* the reaction Ru(acac)2(CO)2* → Ru(acac)(CO)2* + acac* on Ru(10-15) precovered with 5.9 Al per nm², 1.69 nm² cell, acac: acetylacetonate: r2SCAN+rVV10//rev-vdW-DF2 (remark: the same calculation in rev-vdW-DF2 missed its lab check on clean surfaces' barriers; the barrier may be too high, as the path starts above the reactants' lowest state; the clean surface was searched harder than the layer; an earlier saddle may be higher; the clean surface's value is doubtful; it binds differently on the clean surface) E_TS(covered) − E_TS(clean), both relative to the gas phase -0.36 eV
* reaction Rh(CH2CHCHCH2)(Cp)* → Rh(CH2CHCHCH)(Cp)* + H* on Rh(111) precovered with 5.7 NH per nm², 1.57 nm² cell: r2SCAN+rVV10//rev-vdW-DF2 (remark: the same calculation in rev-vdW-DF2 missed its lab check on clean surfaces' barriers; the slab's lower magnetic state isn't used; it binds differently on the clean surface) E_TS(covered) − E_TS(clean), both relative to the gas phase 2.09 eV
* reaction MoO2(acac)2* → MoO2(CH3C(O)CC(CH3)O)(acac)* + H* on Mo(110) precovered with 24.0 B per nm², 1.75 nm² cell, acac: acetylacetonate: r2SCAN+rVV10//rev-vdW-DF2 (remark: the same calculation in rev-vdW-DF2 missed its lab check on clean surfaces' barriers; the barrier may be too high, as the path starts above the reactants' lowest state; the search may have missed a lower arrangement of the layer; it binds differently on the clean surface) E_TS(covered) − E_TS(clean), both relative to the gas phase 4.76 eV
* reaction TiCpCl3* → TiCl3* + (Cp)* on Al-terminated γ-TiAl(110) precovered with 6.6 H per nm², 1.37 nm² cell: rev-vdW-DF2 (remark: this method missed its lab check on clean surfaces' barriers; counts from the reactant's rearranged layer; the top may be too high, as its layer is in a higher form than the reactant's; DFT didn't follow the whole path; it binds differently on the clean surface; the clean surface's value is doubtful) E_TS(covered) − E_TS(clean), both relative to the gas phase -0.86 eV